Formula	System	Method	Remark	Quadrupole coupling C_Q of ⁶⁷Zn [MHz]	Field-gradient asymmetry η
amorphous Ga-Zn-O with Ga:Zn = 1:1	Zn atom (bonded to 4 O; 2.44 Å from the defect) at interstitial H (charge -1; as a hydroxyl; nearest metals Zn at 2.4 Å, Zn at 2.4 Å, Zn at 2.5 Å, Zn at 2.6 Å and Ga at 2.7 Å)	r²SCAN	such values missed their lab check; a learned potential made the glass; metals trap two of the electrons; includes a lasting rearrangement of the glass	-16.7	0.53